First-principles data

FeCo2NiSe6 (R3), Mg substituting for Co (site 2 of 2), 1 in 6 / PBEsol+DMFT / largest long-lived d-shell local moment in the paramagnetic state: 2.042 μ_B / largest instantaneous d-shell magnetic moment: 2.468 μ_B
AgAl4Ge2La (R-3m) / HSE / DOS within ~0.4 eV of EF: 0.190 states/eV per atom
AlB3P4 (R3m), nitrogen on the phosphorus site (site 3 of 4), 1 in 16 / HSE / calculated width of the largest electronic gap close to EF: 0.987 eV / calculated electronic gap between occupied and empty levels: 0.987 eV
MgO6Si2Sn (R3), ultrathin sheet, 1 layer / rev-vdW-DF2 (remark: doubtful) / EA: 1.57 eV
AuTaW (P4/nmm), (100) slab, 6.6 Å film / r2SCAN+SOC / DOS within ~0.2 eV of EF: 0.719 states/eV per atom
AuGa4Pt3Y2 (P-4m2), neutral platinum monovacancy (5-fold site), 30-atom cell / AM05 / DOS within ~0.4 eV of EF: 0.547 states/eV per atom
SrPd4In6 (I-42m), (100) surface, 10.5 Å film / WC / DOS within ~0.2 eV of EF: 0.580 states/eV per atom
GeIrY2, film, in (010) orientation,, about 8 Å thick (on the ordered crystal's own axes) / GGA-PBEsol / E_vac − EF: 3.62 eV